Computed values

r2SCAN gives Sr3BN3 (space group P4/mmm) (at 600 K) a 100 × F_cubic/F_harmonic at classical thermal displacements of 25, a 100 × τ_4ph⁻¹/τ_total⁻¹ for heat-carrying modes of 23 and an off-diagonal contribution to lattice thermal conductivity in percent of 12.
r2SCAN gives L21 AlTiFe2 a dω/dP of the highest-frequency phonon of 5.1 cm-1/GPa, a −d ln ω_max/d ln V of 1.72, a smallest Gruneisen parameter of phonon modes at 50 cm-1 and above of 1.43 and a bulk modulus of elasticity of 118 GPa.
r²SCAN+rVV10 gives CaSr2Te3 (space group P-3m1) (remark: without LO-TO splitting) a maximum zone-center phonon frequency (no LO-TO splitting) of 203 cm⁻¹.
r2SCAN gives the Mn 2p photoelectron line of B2 ZnMn (space group Pm-3m) (reference: ferromagnetic MnP, in space group 62) a XPS binding energy referenced to E_F of 638.93 eV, a shift in binding energy of 0.23 eV, a ΔBE (initial-state contribution) of 0.06 eV and a screening contribution to the core-level shift of 0.18 eV.
r²SCAN+rVV10 gives ordered Mg0.5Zn0.5Se (space group P3m1) (for T = 300 K) a 100 × F_cubic/F_harmonic at classical thermal displacements of 22, a 100 × τ_4ph⁻¹/τ_total⁻¹ for heat-carrying modes of 20 and an off-diagonal contribution to lattice thermal conductivity in percent of 0.00.
r²SCAN+rVV10 gives AgK2As (space group Cmcm) a Kurtz–Perry effective second-harmonic generation coefficient d_KP of 0.00 pm/V and a largest nonlinear optical coefficient d with fundamental and second harmonic polarised in the same direction of 0.00 pm/V.
HSE06+SOC gives free holes in Ta3YN6 (space group P21/m) an absolute Seebeck coefficient S(T = 300 K) at doping level N = 1e+18 cm⁻³ of 452 μV/K, an absolute Seebeck coefficient S(T = 300 K) at doping level N = 1e+19 cm⁻³ of 264 μV/K, an absolute Seebeck coefficient S(T = 300 K) at doping level N = 1e+20 cm⁻³ of 127 μV/K and an absolute Seebeck coefficient S(T = 300 K) at doping level N = 1e+21 cm⁻³ of 48 μV/K.
r2SCAN predicts that ordered W0.25Mo0.75 (space group Fm-3m) has a Raman shift Δν̃ of the most intense peak of 230 cm⁻¹.